Calculated properties

Task: estimate the DFT-r2SCAN result for monoclinic ordered SnS$_{0.4}$Te$_{0.6}$ in Cm (biaxial ε$_∥$ = -2%, (001) plane).
Answer: mean atomic volume 29 A^3/atom

Q: What does HISS+SOC give for tetragonal CsRbOsO$_4$ in I$\bar{4}$?
A: The frequency of the lowest Γ-point optical mode (negative values denote imaginary frequencies) is 55.58 cm-1.

As measured, ZnSiO3 (ilmenite) has a bulk modulus of 216 GPa (K' assumed 4, static compression XRD).
Task: estimate the DFT-PBEsol result for cubic ZnSiO$_3$ in Pm$\bar{3}$m.
Answer: incompressibility 253 GPa

Task: estimate the DFT-HSE06 result for monoclinic Ba$_6$Se$_3$Te$_2$S in C2/m.
Answer: formation enthalpy -2.2 eV/atom